First-principles data

## Tl$_{6}$UO$_{12}$ [R$\bar{3}$]
r²SCAN results
electron density of states mass: 0.33 m_e
effective density of conduction states at 300 K: 4.8e+18 per cm³
distance to the next conduction band: 1.56 eV
hole mass: 2.4 m_e
hole density of states mass: 5.0 m_e
effective density of valence states at 300 K: 2.8e+20 per cm³

## C6H8BrNO [P21/c]
r2SCAN+rVV10 results
electron density of states mass: 4.5 m_e
effective density of conduction states at 300 K: 2.4e+20 per cm³
distance to the next conduction band: 0.00 eV
hole mass: 3.6 m_e
hole density of states mass: 5.3 m_e
effective density of valence states at 300 K: 3.1e+20 per cm³

## TaK2RbSe4 [I-42m, #121]
r2SCAN+rVV10 results
electron density of states mass: 1.2 m_e
effective density of conduction states at 300 K: 3.2e+19 per cm³
distance to the next conduction band: 0.01 eV
hole mass: 1.3 m_e
hole density of states mass: 1.3 m_e
effective density of valence states at 300 K: 3.7e+19 per cm³

## Ba$_{2}$Co(OH)$_{6}$ [P2$_{1}$/c]
r2SCAN+U results
electron density of states mass: 15 m_e
effective density of conduction states at 300 K: 1.5e+21 per cm³
distance to the next conduction band of its spin: 0.21 eV
hole mass: 12 m_e
hole density of states mass: 12 m_e
effective density of valence states at 300 K: 1e+21 per cm³

## SrAg$_{2}$SiS$_{4}$ [I222]
r²SCAN results
electron density of states mass: 0.31 m_e
effective density of conduction states at 300 K: 4.3e+18 per cm³
distance to the next conduction band: 1.33 eV
hole mass: 0.45 m_e
hole density of states mass: 0.46 m_e
effective density of valence states at 300 K: 7.8e+18 per cm³

## Cs2KScBr6 [Fm-3m]
r2SCAN+rVV10 results
electron density of states mass: 9.2 m_e
effective density of conduction states at 300 K: 7e+20 per cm³
distance to the next conduction band: 0.00 eV
hole mass: 2.2 m_e
hole density of states mass: 7.9 m_e
effective density of valence states at 300 K: 5.6e+20 per cm³

## Na3Li3V2F12 [R-3c]
r2SCAN+U results
electron density of states mass: 26 m_e
effective density of conduction states at 300 K: 3.3e+21 per cm³
distance to the next conduction band of its spin: 0.00 eV
distance to the conduction bottom of the other spin: 1.24 eV
hole density of states mass: 13 m_e
effective density of valence states at 300 K: 1.2e+21 per cm³

## Na6CoF8 [Fm-3m]
r2SCAN+U results
electron density of states mass: 24 m_e
effective density of conduction states at 300 K: 2.9e+21 per cm³
distance to the next conduction band of its spin: 0.65 eV
distance to the conduction bottom of the other spin: 0.53 eV
hole density of states mass: 29 m_e
effective density of valence states at 300 K: 3.9e+21 per cm³

## Rb$_{2}$MgBr$_{3}$Cl [Immm]
r2SCAN+rVV10 results
electron density of states mass: 0.36 m_e
effective density of conduction states at 300 K: 5.5e+18 per cm³
distance to the next conduction band: 0.87 eV
hole mass: 3.9 m_e
hole density of states mass: 7.1 m_e
effective density of valence states at 300 K: 4.8e+20 per cm³

## BaMgCdCl6 [P-31c]
r2SCAN+rVV10 results
electron density of states mass: 0.55 m_e
effective density of conduction states at 300 K: 1e+19 per cm³
distance to the next conduction band: 0.31 eV
hole mass: 8.9 m_e
hole density of states mass: 13 m_e
effective density of valence states at 300 K: 1.1e+21 per cm³

## Cs3PmSb2O6 [P-3m1]
r²SCAN results
electron density of states mass: 5.5 m_e
effective density of conduction states at 300 K: 3.3e+20 per cm³
distance to the next conduction band: 0.00 eV
hole mass: 1.3 m_e
hole density of states mass: 1.2 m_e
effective density of valence states at 300 K: 3.5e+19 per cm³

## Rb2ZrAt6 [Fm-3m]
r2SCAN+rVV10 results
electron density of states mass: 5.3 m_e
effective density of conduction states at 300 K: 3e+20 per cm³
distance to the next conduction band: 0.00 eV
hole mass: 0.89 m_e
hole density of states mass: 3.6 m_e
effective density of valence states at 300 K: 1.7e+20 per cm³